{"compound": "Cd₄Mg₂SeS₅", "space_group": "P3m1", "method": "GLLB-SC", "hole eff. mass (directional harmonic avg.) [m₀]": 0.493}
{"compound": "ScIn₂AlO₆", "space_group": "P-6m2", "method": "r2SCAN+rVV10", "remark": "doubtful", "hole eff. mass (directional harmonic avg.) [m₀]": 2.501}
{"compound": "Pb₃Zr₂SnO₉", "space_group": "P4/mmm", "system": "4 GPa", "method": "DFT (r2SCAN)", "remark": "doubtful", "hole eff. mass (directional harmonic avg.) [m₀]": 1.669}
{"compound": "La₂Y₃LuO₉", "space_group": "Cm", "method": "DFT (r2SCAN)", "remark": "doubtful", "hole eff. mass (directional harmonic avg.) [m₀]": 6.650}
{"compound": "Al₃PAs₂", "space_group": "Imm2", "method": "DFT-PBEsol", "hole eff. mass (directional harmonic avg.) [m₀]": 0.271, "G_H [GPa]": 41.48, "E_Hill [GPa]": 105.5, "Poisson's ratio ν_H in the Hill approximation": 0.272, "H_V (empirical estimate) [GPa]": 6.263}
{"compound": "wurtzite aluminium phosphide", "system": "(11-20) plane strained biaxially by -3.6%, remaining dimensions unchanged", "method": "WC", "hole eff. mass (directional harmonic avg.) [m₀]": 0.400, "energy difference ΔE with respect to the unstrained lattice [meV/atom]": 36.08, "average in-plane stress (tensile positive) [GPa]": -8.240}
{"compound": "Ga₄TeSeS₂", "system": "sheet", "method": "DFT (r2SCAN)", "hole eff. mass (directional harmonic avg.) [m₀]": 0.233}
{"compound": "In₅GaSe₆", "system": "sheet, biaxially strained in plane by -1.5%", "method": "DFT-PBEsol", "hole eff. mass (directional harmonic avg.) [m₀]": 3.352, "energy difference ΔE with respect to the unstrained lattice [meV/atom]": 3.737, "average in-plane stress (tensile positive) [N/m]": -1.170}